{"formula": "RbSr2BiO5", "sg": "Immm", "xc": "HISS", "calculated largest eigenvalue gap in the neighborhood of the Fermi level [eV]": 3.535, "calculated E_LUMO − E_HOMO [eV]": 3.535}
{"formula": "monoclinic Rb2TaF2Br4", "sg": "C2/m, #12", "case": "Te replacing Br (Te_Br) (site 2 of 2), 1/16 substitution", "xc": "r2SCAN meta-GGA", "ΔE_sub [eV]": 1.2}
{"formula": "monoclinic Ba6Ag5Ga", "sg": "C2/m, #12", "case": "neutral missing Ag atom (V_Ag) (site 1 of 3), vs. pure elements, 24 atoms/cell", "xc": "HSE06 hybrid DFT", "remark": "doubtful: it includes the strain energy of another functional's geometry", "E_form [eV]": 0.5}
{"formula": "ZrIBr2", "sg": "Amm2", "case": "neutral Br vacancy (site 3 of 3), 32-atom cell", "xc": "r2SCAN+D3(BJ)", "average outward breathing displacement of the defect's nearest neighbours [Å]": 0.175, "maximum host-atom displacement Δr_max [Å]": 0.284}
{"formula": "cubic Sn6SiO8", "sg": "F-43m, #216", "xc": "MACE-MPA-0 (machine-learned potential)", "B0 [GPa]": 25}
{"formula": "tetragonal La4SnSe3(100) surface", "sg": "I4/mmm, #139", "case": "12.3 Å thick layer", "xc": "DFT (PBEsol)", "near-Fermi-level density of states (DOS, window half-width ≈ 0.2 eV) [states/eV per atom]": 0.397}
{"formula": "orthorhombic MoAlB4", "sg": "Immm, #71", "case": "F replacing B (F_B), 1/16 substitution", "xc": "r2SCAN meta-GGA", "near-Fermi-level density of states (DOS, window half-width ≈ 0.4 eV) [states/eV per atom]": 0.245}
{"formula": "orthorhombic Ir2Pt(010) surface", "sg": "Cmcm, #63", "case": "11.6 Å thick layer", "xc": "HSE12s", "work function [eV]": 5.8}
{"formula": "LaSeCl", "sg": "Pnma", "case": "(100) surface, 7.5 Å film", "xc": "r2SCAN meta-GGA", "calculated band gap [eV]": 2.0}
{"formula": "monoclinic LaYCrN4(110) surface", "sg": "P21/m, #11", "case": "7.6 Å thick layer", "xc": "r2SCAN meta-GGA", "conduction band minimum below the vacuum level [eV]": 2.3}
{"formula": "tetragonal WPtNi2(100) surface", "sg": "I-4m2, #119", "case": "5.5 Å thick layer", "xc": "vdW-DF3-opt1", "near-Fermi-level density of states (DOS, window half-width ≈ 0.2 eV) [states/eV per atom]": 1.037}
{"formula": "cubic Ni2As", "sg": "Fm-3m, #225", "xc": "DFT (PBEsol)", "B0 [GPa]": 172}